When a neutral vanadium-on-Br antisite defect (next to 3 V) in a sheet of V₂CdBr₆ (27-atom cell, from the pure elements) is calculated with GGA-PBEsol (remark: not the ground state; doubtful), the energy of formation is 5.0 eV. We ran HSE on Mo substituting for Si in Ni3Si [Pm-3m] (1 in 8) and found that its DOS near EF (about ±0.4 eV) is 0.292 states/eV per atom. When an As_Al⁰ center (site 2 of 7) in Al₇P₄As₃ [No. 8] (42-atom cell) is calculated with GGA-PBEsol, the calculated max. energy gap near EF is 0.575 eV and the calculated gap between the highest occupied and lowest unoccupied levels is 0.346 eV. When RuCo₂Ni₂Al₅ (010) [No. 38] (6.0 Å film) is calculated with GGA-PBEsol, the E_vac − EF is 4.9 eV. We ran DFT-LDA on Mo3VSe7Te [P3m1] and found that its DOS near EF (about ±0.4 eV) is 0.241 states/eV per atom, its spin polarization near EF is -11.67 % and its largest on-site spin moment is 0.978 μ_B. We ran r²SCAN on BaSbO₂Cl [No. 63] and found that its formation energy from the elements is -2.3 eV per atom. When a film with its surfaces parallel to the (001) planes of Mo₂Pd₃ (about 10 Å thick ({100} on the underlying cubic axes), with Ni for the outermost Pd) is calculated with GGA-PBEsol, the E_vac − EF is 4.4 eV. We ran AM05 on a Zn_Cu center in AgCu₂O₄ [No. 15] (1 in 8) and found that its DOS near EF (about ±0.4 eV) is 0.414 states/eV per atom. We ran r²SCAN on a Ca_La center in LaAlB₂O₆ [No. 148] (1 in 4) and found that its net spin magnetic moment per cell is 1 μ_B and its largest on-site spin moment is 0.049 μ_B. When YNi₃Ga₂ [No. 191] is calculated with r2SCAN+rVV10, the DOS near EF (about ±0.4 eV) is 0.514 states/eV per atom. We ran GGA-PBEsol on Mg substituting for Ni in PdNi2Se2 [C2/m] (1 in 16) and found that its DOS near EF (about ±0.4 eV) is 0.714 states/eV per atom. We ran GGA-PBEsol on ScNb₂B₆ (10-10) [No. 191] (4.6 Å film) and found that its surface formation energy is 4.1 J m-2.